formula, space group, case, theory, remark, result
CCl3F3Si, C2/m, at 6 GPa, r2SCAN+D3(BJ), without LO-TO splitting, highest zone-center phonon 1234 cm-1
Zr5SnSi2, I4/mcm, -, PET-OMat-S (machine-learned potential), -, bulk modulus 108 GPa